Q: What does r2SCAN meta-GGA give for a (101)-oriented TiZnCu2S4 surface (I-4, #82)?
A: The γ_surf is 0.49 J m-2.

Task: estimate the r2SCAN meta-GGA result for a (010)-oriented GaZn2CuS4 surface (P2221, #17).
Answer: γ_surf 0.65 J m-2

Q: What does r2SCAN meta-GGA give for the (0001) surface of CdAlGe3Si3AsS (R3m)?
A: The γ_surf is 0.88 J m-2.

Q: What does r2SCAN+rVV10 give for a (101)-oriented Be4CdTe5 surface (P-4m2, #115) (remark: may be polar)?
A: The γ_surf is 0.54 J m-2.

Q: What does r2SCAN meta-GGA give for a (310)-oriented spinel magnesium orthogermanate surface?
A: The γ_surf is 1.86 J m-2.

Q: What does r2SCAN meta-GGA give for a (110)-oriented PtSbAs surface (P213, #198)?
A: The γ_surf is 1.26 J m-2.

Task: estimate the r2SCAN+D4 result for a (10-10)-oriented MoW6 surface (R-3m, #166).
Answer: γ_surf 3.91 J m-2

Q: What does r2SCAN meta-GGA give for a (211)-oriented Sn2GaTa5 surface (I4/mcm, #140)?
A: The γ_surf is 2.08 J m-2.

Q: What does DFT (PBEsol) give for a (112)-oriented CoZnS2 surface (P-4m2, #115)?
A: The γ_surf is 0.71 J m-2.

Task: estimate the r2SCAN+rVV10 result for a (11-20)-oriented C2H2B3N3 surface (R3m, #160).
Answer: γ_surf 3.71 J m-2

Q: What does r2SCAN meta-GGA give for a (10-10)-oriented Zr5Ge3 surface (P63/mcm, #193)?
A: The γ_surf is 2.03 J m-2.

Q: What does r2SCAN+D4 give for the (0001) surface of CdI2-type SiS2 (P-3m1)?
A: The γ_surf is 0.13 J m-2.

Q: What does r2SCAN meta-GGA give for the (0001) surface of NaCaLa6Al12Th8Si12O20 (R-3m)?
A: The γ_surf is 0.50 J m-2.

Q: What does r2SCAN meta-GGA give for a (107)-oriented Re2VTa2 surface (I4/mmm, #139)?
A: The γ_surf is 3.35 J m-2.

Task: estimate the r2SCAN+rVV10 result for a (301)-oriented AgRbH3 surface (I4/mmm, #139).
Answer: γ_surf 0.38 J m-2

Q: What does r2SCAN meta-GGA give for a (0001)-oriented Ga2CaN2 surface (P-6m2, #187)?
A: The γ_surf is 1.83 J m-2.